DFT results

RS-DDH predicts that tetragonal Al$_{2}$CO (space group P$\bar{4}$m2, no. 115) ((001) in-plane biaxial strain of -2%) has a calculated smallest direct gap of 2.371 eV.
HISS gives RbH2I (space group Pmmn) (on the lattice of CsH2I) a calculated smallest direct gap of 5.676 eV.